DFT results

According to r2SCAN, an O atom (bonded to 3 In at 2.01 to 2.10 Å) in amorphous indium gallium oxide with an atomic In:Ga ratio of 1:1 (pristine structure from quench run 6) (remark: such values missed their lab check; a learned potential made the glass) has a C_Q (e²qQ/h) of ¹⁷O of 5.44 MHz and an electric-field-gradient (EFG) asymmetry η of 0.57.
According to HSE06 on r2SCAN geometries, an O atom (bonded to 1 In and 2 Ga; 3.97 Å from the defect) at an O vacancy holding one H (charge +1; as H on metal; the missing O was bonded to 1 In, 1 Ga and 2 Zn; nearest metals Zn at 1.9 Å, Zn at 2.0 Å, Ga at 2.1 Å, In at 2.4 Å and In at 3.3 Å) in amorphous phase of In-Ga-Zn-O with 2:3:1 cation stoichiometry (remark: such values missed their lab check; a learned potential made the glass) has a C_Q (e²qQ/h) of ¹⁷O of 4.90 MHz.
At the r2SCAN level, an O atom (bonded to 3 Ga at 1.86 to 1.96 Å) (the higher in coupling of 2 such) in amorphous indium gallium oxide with an atomic In:Ga ratio of 1:5 (pristine structure from quench run 7) (remark: such values missed their lab check; a learned potential made the glass) shows a C_Q (e²qQ/h) of ¹⁷O of 6.30 MHz and an electric-field-gradient (EFG) asymmetry η of 0.04.
According to HSE06 on r2SCAN geometries, an O atom (bonded to 1 Ga and 2 Zn; 3.82 Å from the defect) at an O vacancy (charge +2; the missing O was bonded to 2 Ga and 1 Zn; nearest metals Ga at 2.0 Å, Ga at 2.1 Å, Zn at 2.5 Å, Ga at 3.3 Å and Ga at 3.4 Å) in amorphous gallium zinc oxide with an atomic Ga:Zn ratio of 1:1 (remark: such values missed their lab check; a learned potential made the glass) has a C_Q (e²qQ/h) of ¹⁷O of 5.00 MHz.
According to HSE06 on r2SCAN geometries, an O atom (bonded to 2 In and 1 Ga; to 2 In, 1 Ga and 1 Zn without the defect; 3.37 Å from the defect) at interstitial H (charge -1; as H on metal; nearest metals In at 1.8 Å, In at 2.2 Å, Ga at 2.7 Å, Zn at 2.8 Å and Ga at 2.9 Å) in amorphous phase of In-Ga-Zn-O with 2:1:2 cation stoichiometry (remark: such values missed their lab check; a learned potential made the glass; usually not the lowest form at this charge) has a C_Q (e²qQ/h) of ¹⁷O of 2.70 MHz.
According to LAK on r2SCAN geometries, an O atom (bonded to 1 In and 2 Ga; 2.70 Å from the defect) at an O vacancy with two H 2.1 and 4.1 Å away (charge +2; as one H on metal and a hydroxyl; the missing O was bonded to 1 In and 2 Ga; the metals nearest to the vacant site are Ga at 2.4 Å, In at 2.5 Å, Ga at 2.6 Å, In at 3.2 Å and In at 3.3 Å) in amorphous phase of In-Ga-Zn-O with 3:2:1 cation stoichiometry (remark: such values missed their lab check; a learned potential made the glass; the sign means little, as η is near 1) has a C_Q (e²qQ/h) of ¹⁷O of -3.80 MHz.
At the r2SCAN level, an O atom (bonded to 4 In; 3.07 Å from the defect) at an O vacancy (charge 0; the missing O was bonded to 4 In; nearest metals In at 1.7 Å, In at 2.0 Å, In at 2.3 Å, In at 2.7 Å and In at 3.4 Å) in amorphous form of In2O3 (remark: such values missed their lab check; a learned potential made the glass) shows a C_Q (e²qQ/h) of ¹⁷O of 2.57 MHz and an electric-field-gradient (EFG) asymmetry η of 0.04.
According to HSE06 on r2SCAN geometries, an O atom (bonded to 1 In, 1 Ga and 1 Zn at 1.84 to 2.01 Å) in amorphous phase of In-Ga-Zn-O with 1:1:4 cation stoichiometry (pristine structure from quench run 6) (remark: such values missed their lab check; a learned potential made the glass; the sign means little, as η is near 1) has a C_Q (e²qQ/h) of ¹⁷O of 5.33 MHz.
According to r2SCAN, an O atom (bonded to 2 Ga and 1 Zn; 2.91 Å from the defect) at an O vacancy holding two H (charge 0; as two H on metals; the missing O was bonded to 1 Ga and 3 Zn; nearest metals Zn at 1.7 Å, Zn at 2.0 Å, Ga at 2.3 Å, Zn at 2.9 Å and Ga at 3.2 Å) in amorphous phase of In-Ga-Zn-O with 1:3:2 cation stoichiometry (remark: such values missed their lab check; a learned potential made the glass; the sign means little, as η is near 1) has a C_Q (e²qQ/h) of ¹⁷O of -4.28 MHz and an electric-field-gradient (EFG) asymmetry η of 0.96.
At the HSE06 on r2SCAN geometries level, an O atom (bonded to 2 Ga and 1 Zn; 3.18 Å from the defect) at interstitial H (charge -1; as H on metal; nearest metals Zn at 1.6 Å, Zn at 1.8 Å, Zn at 3.1 Å, Zn at 3.2 Å and Ga at 3.3 Å) in amorphous gallium zinc oxide with an atomic Ga:Zn ratio of 1:5 (remark: such values missed their lab check; a learned potential made the glass; usually not the lowest form at this charge; the sign means little, as η is near 1) shows a C_Q (e²qQ/h) of ¹⁷O of -4.77 MHz.
At the LAK on r2SCAN geometries level, an O atom (of a hydroxyl; neighbours Ga at 1.93 Å (which has 5 O), In at 2.34 Å (6 O), In at 2.40 Å (5 O); H at 0.984 Å; 0.98 Å from the defect) at interstitial H (charge -1; as a hydroxyl; nearest metals Ga at 2.4 Å, In at 2.5 Å, In at 2.7 Å, In at 2.9 Å and In at 3.0 Å) in amorphous indium gallium oxide with an atomic In:Ga ratio of 2:1 (remark: such values missed their lab check; a learned potential made the glass; the structure isn't a minimum in HSE06; it may ionize in a larger cell; metals trap two of the electrons, and in HSE06 such forms are almost never as stable as charge +1) shows a C_Q (e²qQ/h) of ¹⁷O of -5.93 MHz and an electric-field-gradient (EFG) asymmetry η of 0.63.
According to LAK on r2SCAN geometries, an O atom (bonded to 3 Ga and 1 Zn; to 2 Ga and 1 Zn without the defect; 2.39 Å from the defect) at an O vacancy holding two H (charge 0; as two H on metals; the missing O was bonded to 2 Ga and 2 Zn; nearest metals Zn at 1.7 Å, Ga at 2.0 Å, Ga at 2.2 Å, Zn at 2.4 Å and Zn at 3.5 Å) in amorphous Ga-Zn oxide (Ga:Zn = 2:1) (remark: such values missed their lab check; a learned potential made the glass) has a C_Q (e²qQ/h) of ¹⁷O of 3.14 MHz.
According to r2SCAN, an O atom (bonded to 3 In; 3.19 Å from the defect) at an O vacancy with one H 3.6 Å away (charge -1; as H on metal; the missing O was bonded to 3 In and 1 Zn; the metals nearest to the vacant site are In at 1.7 Å, In at 2.0 Å, In at 2.3 Å, In at 3.5 Å and In at 3.9 Å) in amorphous phase of In-Ga-Zn-O with 10:1:1 cation stoichiometry (remark: such values missed their lab check; a learned potential made the glass; it may ionize in a larger cell; metals trap two of the electrons, and in HSE06 such forms are almost never as stable as charge +1) has a C_Q (e²qQ/h) of ¹⁷O of -3.35 MHz and an electric-field-gradient (EFG) asymmetry η of 0.59.
At the r2SCAN level, an O atom (bonded to 3 Ga; 3.46 Å from the defect) at an O vacancy (charge 0; the missing O was bonded to 3 Ga; nearest metals Ga at 1.6 Å, Ga at 1.7 Å, Ga at 2.1 Å, Zn at 2.8 Å and Ga at 3.0 Å) in amorphous Ga-Zn oxide (Ga:Zn = 5:1) (remark: such values missed their lab check; a learned potential made the glass) shows a C_Q (e²qQ/h) of ¹⁷O of 4.24 MHz and an electric-field-gradient (EFG) asymmetry η of 0.82.
According to r2SCAN, an O atom (bonded to 3 Ga; 2.48 Å from the defect) at an O vacancy (charge +2; the missing O was bonded to 3 Ga; nearest metals Ga at 2.1 Å, Ga at 2.1 Å, Ga at 2.2 Å, Ga at 3.1 Å and Ga at 3.1 Å) in amorphous form of Ga2O3 (remark: such values missed their lab check; a learned potential made the glass) has a C_Q (e²qQ/h) of ¹⁷O of 5.83 MHz and an electric-field-gradient (EFG) asymmetry η of 0.82.
At the HSE06 on r2SCAN geometries level, an O atom (bonded to 1 In and 2 Ga; 2.83 Å from the defect) at an O vacancy holding one H (charge -1; as H on metal; the missing O was bonded to 3 In and 1 Zn; nearest metals In at 2.0 Å, Zn at 2.2 Å, In at 2.3 Å, In at 2.3 Å and Ga at 3.0 Å) in amorphous phase of In-Ga-Zn-O with 3:1:1 cation stoichiometry (remark: such values missed their lab check; a learned potential made the glass; it may ionize in a larger cell; metals trap two of the electrons, and in HSE06 such forms are almost never as stable as charge +1; includes a lasting rearrangement of the glass) shows a C_Q (e²qQ/h) of ¹⁷O of 4.64 MHz.
At the r2SCAN level, an O atom (bonded to 1 In and 2 Ga at 1.77 to 2.08 Å) in amorphous In-Ga oxide (In:Ga = 1:2) (defect-free, quenched sample 5) (remark: such values missed their lab check; a learned potential made the glass) shows a C_Q (e²qQ/h) of ¹⁷O of 4.34 MHz and an electric-field-gradient (EFG) asymmetry η of 0.42.
At the HSE06 on r2SCAN geometries level, an O atom (bonded to 1 In and 2 Zn; to 1 In and 3 Zn without the defect; 2.99 Å from the defect) at interstitial H (charge -1; as H on metal; nearest metals Zn at 1.6 Å, Zn at 1.6 Å, Zn at 2.6 Å, Zn at 2.7 Å and Zn at 2.9 Å) in amorphous indium zinc oxide with an atomic In:Zn ratio of 1:5 (remark: such values missed their lab check; a learned potential made the glass; the structure isn't a minimum in HSE06; usually not the lowest form at this charge; includes a lasting rearrangement of the glass) shows a C_Q (e²qQ/h) of ¹⁷O of -3.18 MHz.
According to r2SCAN, an O atom (bonded to 3 Zn; 3.64 Å from the defect) at an O vacancy holding one H (charge +1; as H on metal; the missing O was bonded to 1 Ga and 3 Zn; nearest metals Ga at 1.8 Å, Zn at 2.0 Å, Zn at 2.3 Å, Zn at 2.8 Å and Ga at 3.4 Å) in amorphous phase of In-Ga-Zn-O with 1:3:6 cation stoichiometry (remark: such values missed their lab check; a learned potential made the glass) has a C_Q (e²qQ/h) of ¹⁷O of 3.12 MHz and an electric-field-gradient (EFG) asymmetry η of 0.34.
According to HSE06 on r2SCAN geometries, an O atom (bonded to 2 Ga and 1 Zn; 3.91 Å from the defect) at interstitial H (charge -1; as a hydroxyl; nearest metals Ga at 2.3 Å, Ga at 2.4 Å, Ga at 2.6 Å, Ga at 2.7 Å and Ga at 2.8 Å) in amorphous phase of In-Ga-Zn-O with 1:4:1 cation stoichiometry (remark: such values missed their lab check; a learned potential made the glass; metals trap two of the electrons, and in HSE06 such forms are almost never as stable as charge +1; includes a lasting rearrangement of the glass) has a C_Q (e²qQ/h) of ¹⁷O of 5.72 MHz.
According to HSE06 on r2SCAN geometries, an O atom (bonded to 2 Ga; 3.51 Å from the defect) at an O vacancy holding two H (charge 0; as two H on metals; the missing O was bonded to 2 In, 1 Ga and 1 Zn; nearest metals Zn at 2.1 Å, In at 2.2 Å, Ga at 2.3 Å, In at 2.4 Å and In at 3.3 Å) in amorphous In-Ga-Zn oxide (In:Ga:Zn = 1:2:1) (remark: such values missed their lab check; a learned potential made the glass) has a C_Q (e²qQ/h) of ¹⁷O of -5.03 MHz.
At the HSE06 on r2SCAN geometries level, an O atom (bonded to 2 In and 2 Zn; to 1 In and 2 Zn without the defect; 3.99 Å from the defect) at an O vacancy holding two H (charge 0; as two H on metals; the missing O was bonded to 1 In and 3 Zn; nearest metals In at 2.0 Å, Zn at 2.1 Å, Zn at 2.1 Å, Zn at 2.3 Å and In at 3.3 Å) in amorphous indium zinc oxide with an atomic In:Zn ratio of 1:3 (remark: such values missed their lab check; a learned potential made the glass) shows a C_Q (e²qQ/h) of ¹⁷O of -1.62 MHz.
At the r2SCAN level, an O atom (bonded to 2 In and 2 Zn; 3.70 Å from the defect) at interstitial H (charge -1; as a hydroxyl; nearest metals Zn at 2.3 Å, In at 2.5 Å, Zn at 2.5 Å, Zn at 2.7 Å and In at 3.0 Å) in amorphous In-Zn oxide (In:Zn = 1:1) (remark: such values missed their lab check; a learned potential made the glass; it may ionize in a larger cell; metals trap two of the electrons, and in HSE06 such forms are almost never as stable as charge +1; includes a lasting rearrangement of the glass) shows a C_Q (e²qQ/h) of ¹⁷O of 2.42 MHz and an electric-field-gradient (EFG) asymmetry η of 0.52.
According to HSE06 on r2SCAN geometries, an O atom (bonded to 2 In and 2 Zn; 2.76 Å from the defect) at an O vacancy (charge +2; the missing O was bonded to 2 In and 2 Zn; nearest metals Zn at 2.2 Å, Zn at 2.7 Å, In at 2.8 Å, In at 3.0 Å and Zn at 3.1 Å) in amorphous In-Zn oxide (In:Zn = 1:2) (remark: such values missed their lab check; a learned potential made the glass) has a C_Q (e²qQ/h) of ¹⁷O of -1.83 MHz.
At the HSE06 on r2SCAN geometries level, an O atom (bonded to 3 In and 1 Zn; 3.35 Å from the defect) at an O vacancy (charge +2; the missing O was bonded to 4 In; nearest metals In at 2.1 Å, In at 2.4 Å, In at 2.6 Å, In at 3.1 Å and In at 3.1 Å) in amorphous In-Zn oxide (In:Zn = 5:1) (remark: such values missed their lab check; a learned potential made the glass) shows a C_Q (e²qQ/h) of ¹⁷O of -2.07 MHz.
At the r2SCAN level, an O atom (bonded to 4 In at 2.08 to 2.37 Å) in amorphous indium zinc oxide with an atomic In:Zn ratio of 2:1 (pristine structure from quench run 3) (remark: such values missed their lab check; a learned potential made the glass) shows a C_Q (e²qQ/h) of ¹⁷O of -2.37 MHz and an electric-field-gradient (EFG) asymmetry η of 0.56.
According to HSE06 on r2SCAN geometries, an O atom (bonded to 1 Ga and 3 Zn; 3.29 Å from the defect) at interstitial H (charge +1; as a hydroxyl; nearest metals Zn at 2.3 Å, Zn at 2.4 Å, Ga at 2.5 Å, Zn at 2.5 Å and Zn at 2.5 Å) in amorphous gallium zinc oxide with an atomic Ga:Zn ratio of 1:2 (remark: such values missed their lab check; a learned potential made the glass) has a C_Q (e²qQ/h) of ¹⁷O of -2.75 MHz.
According to r2SCAN, an O atom (bonded to 2 In and 2 Zn; 3.06 Å from the defect) at interstitial H (charge -1; as H on metal; nearest metals Zn at 1.6 Å, Zn at 1.9 Å, Ga at 2.5 Å, Zn at 2.6 Å and Ga at 3.0 Å) in amorphous phase of In-Ga-Zn-O with 1:1:2 cation stoichiometry (remark: such values missed their lab check; a learned potential made the glass; usually not the lowest form at this charge; the sign means little, as η is near 1) has a C_Q (e²qQ/h) of ¹⁷O of -3.11 MHz and an electric-field-gradient (EFG) asymmetry η of 0.96.
At the HSE06 on r2SCAN geometries level, an O atom (bonded to 2 In and 1 Ga; 3.11 Å from the defect) at an O vacancy (charge +2; the missing O was bonded to 2 In and 1 Ga; nearest metals Ga at 2.2 Å, In at 2.3 Å, In at 2.4 Å, Zn at 3.0 Å and In at 3.0 Å) in amorphous phase of In-Ga-Zn-O with 4:1:1 cation stoichiometry (remark: such values missed their lab check; a learned potential made the glass; includes a lasting rearrangement of the glass) shows a C_Q (e²qQ/h) of ¹⁷O of 2.07 MHz.
At the HSE06 on r2SCAN geometries level, an O atom (bonded to 2 In and 2 Zn; 2.72 Å from the defect) at an O vacancy with one H 3.6 Å away (charge -1; as H on metal; the missing O was bonded to 3 In and 1 Ga; the metals nearest to the vacant site are Zn at 1.5 Å, Ga at 1.6 Å, In at 2.5 Å, Zn at 2.8 Å and Zn at 3.5 Å) in amorphous phase of In-Ga-Zn-O with 3:1:2 cation stoichiometry (remark: such values missed their lab check; a learned potential made the glass; it may ionize in a larger cell; metals trap two of the electrons, and in HSE06 such forms are almost never as stable as charge +1) shows a C_Q (e²qQ/h) of ¹⁷O of 1.44 MHz.
According to HSE06 on r2SCAN geometries, an O atom (bonded to 4 In and 1 Zn; 3.16 Å from the defect) at an O vacancy holding two H (charge +2; as one H on metal and a hydroxyl; the missing O was bonded to 2 In and 2 Zn; nearest metals In at 1.9 Å, Zn at 2.1 Å, Zn at 2.2 Å, In at 2.6 Å and Zn at 3.7 Å) in amorphous phase of In-Ga-Zn-O with 5:1:3 cation stoichiometry (remark: such values missed their lab check; a learned potential made the glass) has a C_Q (e²qQ/h) of ¹⁷O of -2.07 MHz.